Simulation summary

According to DFT-r2SCAN, HoRh in Pm-3m, no. 221 (remark: 4f moments left out) has a spin moment of Rh of 0.00 μB.
At the r²SCAN+rVV10 level, pyrite-type rhodium diselenide shows a spin moment of Rh of 0.00 μB.
At the r²SCAN+D4 level, Rh₂Si in Pnma, no. 62 shows a spin moment of Rh of 0.00 μB.
At the rev-vdW-DF2 level, CsCl-type YRh shows a spin moment of Rh of 0.00 μB.
According to revPBE+D3, Rh₂FeSn in I4/mmm, no. 139 has a spin moment of Rh of 0.39 μB and a spin moment of Fe of 3.12 μB.
At the PBE0 level, Heusler Rh₂MnSn in Fm-3m, no. 225 shows a spin moment of Rh of 0.50 μB and a spin moment of Mn of 4.22 μB.
At the revTPSS level, HfRh in Pm-3m shows a spin moment of Rh of 0.00 μB.